DFT results

Task: estimate the PBEsol result for AlB$_4$N$_3$P$_2$ [#44].
Answer: formation energy per atom -0.35 eV atom⁻¹

Q: What does r2SCAN give for Ti$_5$MoSi$_2$ [#115]?
A: The formation energy per atom is -0.48 eV atom⁻¹.

Task: estimate the r2SCAN result for Mg$_4$Cd$_2$TeSe$_5$ [#1].
Answer: formation energy per atom -1.16 eV atom⁻¹

Q: What does HSE06 give for ZnSnS$_2$ [#26] (remark: doubtful: it includes the strain energy of another functional's geometry)?
A: The formation energy per atom is -0.52 eV atom⁻¹.

Q: What does PET-MAD-S 1.6 (machine-learned potential) give for Ag$_2$Bi$_2$S$_3$Se [#5]?
A: The formation energy per atom is -0.31 eV atom⁻¹.

Q: What does HSE06 give for In$_4$Ga$_2$N$_3$As$_3$ [#156] (remark: doubtful: it includes the strain energy of another functional's geometry)?
A: The formation energy per atom is 0.01 eV atom⁻¹.

Task: estimate the AM05 result for HfZr5C3N3 [P3m1] (remark: doubtful: it includes the strain energy of another functional's geometry).
Answer: formation energy per atom -1.39 eV atom⁻¹

Task: estimate the PBEsol result for Ca$_2$ScO$_3$Cl [#129].
Answer: formation energy per atom -3.07 eV atom⁻¹

Q: What does r2SCAN give for FrCsAg$_2$Te$_2$ [#164]?
A: The formation energy per atom is -0.77 eV atom⁻¹.

Task: estimate the PBEsol result for NaCaP [#216].
Answer: formation energy per atom -0.81 eV atom⁻¹

Task: estimate the SevenNet-l3i5 (machine-learned potential) result for CsRb3Sr2Ca2As4 [Fmm2].
Answer: formation energy per atom -0.81 eV atom⁻¹

Q: What does r2SCAN give for VW$_2$C$_2$ [#71]?
A: The formation energy per atom is -0.20 eV atom⁻¹.